| crystal | case | method | remark | result |
|---|---|---|---|---|
| α-cristobalite SiO2(101) with 4.9 single silanols per nm² | O atom (in C5CrO5; bonded to C; accepting an H bond from O; one of 4 alike) of the adsorbed product of the step Cr(CO)6 → Cr(CO)5* + CO, coverage 0.61 per nm² | HSE06 ΔSCF on r2SCAN+rVV10 geometries | its lab check passed, but had no case like this; the product may have lower forms | O 1s binding energy (referenced to the vacuum level of the adsorbate-free surface, calibrated to one measured line) 538.82 eV; O 1s core-level shift with respect to the substrate line 0.87 eV |
| bare monoclinic HfO2(001) | surface O atom (bonded to 2 Hf, and to Ta of the adsorbate; 0.3 Å below the adsorbate-free surface's top heavy atom) beside intact adsorbed TaCl5, coverage 0.95 per nm² | r2SCAN ΔSCF on r2SCAN+rVV10 geometries | its lab check passed, but had no case like this; the surface is metastable, as it has a lower form; at best metastable, as a reacted form is lower | O 1s binding energy (referenced to the vacuum level of the adsorbate-free surface, calibrated to one measured line) 536.55 eV; O 1s core-level shift with respect to the substrate line 0.51 eV; initial-state contribution to the substrate-referenced oxygen 1s binding-energy shift 0.75 eV; ΔBE_final(O 1s) vs. substrate peak -0.24 eV |